DFT results

Q: What does DFT-r2SCAN give for an In atom (bonded to 6 O; to 5 O without the defect; 2.90 Å from the defect) at interstitial H (charge +1; as a hydroxyl; nearest metals Zn at 2.3 Å, Zn at 2.4 Å, Ga at 2.5 Å, In at 2.9 Å and In at 2.9 Å) in amorphous 2:1:3 indium-gallium-zinc oxide (remark: such values missed their lab check, which had only other elements; a learned potential made the glass)?
A: The quadrupole coupling C_Q of ¹¹⁵In is -408 MHz and the field-gradient asymmetry η is 0.26.

Q: What does DFT-r2SCAN give for an In atom (neighbours O at 2.08, 2.16, 2.17, 2.21 and 2.26 Å; H at 1.98 Å; nearest metal In at 3.30 Å; 1.98 Å from the defect) at an O vacancy holding one H (charge +1; as H on metal; the missing O was bonded to 3 In; nearest metals In at 2.0 Å, In at 2.2 Å, In at 2.5 Å, In at 3.2 Å and In at 3.7 Å) in amorphous In2O3 (remark: such values missed their lab check, which had only other elements; a learned potential made the glass)?
A: The quadrupole coupling C_Q of ¹¹⁵In is 162 MHz and the field-gradient asymmetry η is 0.59.

Q: What does HSE06 on r2SCAN geometries give for an In atom (bonded to 5 O; 3.66 Å from the defect) at interstitial H (charge +1; as a hydroxyl; nearest metals Ga at 2.5 Å, Zn at 2.5 Å, Zn at 2.5 Å, Zn at 2.6 Å and Ga at 3.0 Å) in amorphous InGaZnO4 (a-InGaZnO4) (remark: such values missed their lab check, which had only other elements; a learned potential made the glass)?
A: The quadrupole coupling C_Q of ¹¹⁵In is 228 MHz.

Task: estimate the HSE06 on r2SCAN geometries result for an In atom (bonded to 5 O; 2.87 Å from the defect) at an O vacancy holding two H (charge 0; as two H on metals; the missing O was bonded to 1 In, 1 Ga and 1 Zn; nearest metals Zn at 1.5 Å, Ga at 2.0 Å, In at 2.2 Å, Ga at 2.8 Å and Zn at 3.7 Å) in amorphous In-Ga-Zn oxide (In:Ga:Zn = 2:1:1) (remark: such values missed their lab check, which had only other elements; a learned potential made the glass).
Answer: quadrupole coupling C_Q of ¹¹⁵In 330 MHz

Task: estimate the DFT-r2SCAN result for an In atom (bonded to 5 O and 1 H; to 6 O without the defect; 2.32 Å from the defect) at interstitial H (charge -1; as H on metal; nearest metals Zn at 1.7 Å, In at 2.3 Å, In at 2.4 Å, In at 2.5 Å and In at 3.0 Å) in amorphous 4:1:1 indium-gallium-zinc oxide (remark: such values missed their lab check, which had only other elements; a learned potential made the glass; usually not the lowest form at this charge; includes a lasting rearrangement of the glass).
Answer: quadrupole coupling C_Q of ¹¹⁵In 196 MHz and field-gradient asymmetry η 0.74

Task: estimate the HSE06 on r2SCAN geometries result for an In atom (bonded to 6 O; 3.45 Å from the defect) at interstitial H (charge +1; as a hydroxyl; nearest metals In at 2.4 Å, Ga at 2.6 Å, In at 2.7 Å, In at 2.9 Å and Ga at 3.2 Å) in amorphous In-Ga-O with In:Ga = 3:1 (remark: such values missed their lab check, which had only other elements; a learned potential made the glass).
Answer: quadrupole coupling C_Q of ¹¹⁵In 165 MHz

Task: estimate the HSE06 on r2SCAN geometries result for an In atom (bonded to 6 O; 3.56 Å from the defect) at interstitial H (charge -1; as a hydroxyl; nearest metals Ga at 2.7 Å, Zn at 2.7 Å, In at 2.9 Å, In at 2.9 Å and In at 3.1 Å) in amorphous In-Ga-Zn oxide (In:Ga:Zn = 2:2:1) (remark: such values missed their lab check, which had only other elements; a learned potential made the glass; metals trap two of the electrons, and in HSE06 such forms are almost never as stable as charge +1).
Answer: quadrupole coupling C_Q of ¹¹⁵In 215 MHz

Task: estimate the HSE06 on r2SCAN geometries result for an In atom (bonded to 6 O; 3.61 Å from the defect) at an O vacancy holding two H (charge +2; as one H on metal and a hydroxyl; the missing O was bonded to 1 Ga and 3 Zn; nearest metals Zn at 1.8 Å, Zn at 1.9 Å, Zn at 2.1 Å, Ga at 2.4 Å and In at 3.4 Å) in amorphous 1:2:1 indium-gallium-zinc oxide (remark: such values missed their lab check, which had only other elements; a learned potential made the glass).
Answer: quadrupole coupling C_Q of ¹¹⁵In -216 MHz